Compound & Functional & Remark & Binding energy of the free neutral atom to the sheet (positive if bound) [eV] \\
\hline
an adatom of Pt on free-standing monolayer 1T-PtS2 & r²SCAN+rVV10 & not checked against measurements & 3.55 \\
Cl adatom on freestanding 1L-WS$_{2}$ (2H, biaxial strain ε = +2%) & HSE06 hybrid DFT & not checked against measurements & 0.52 \\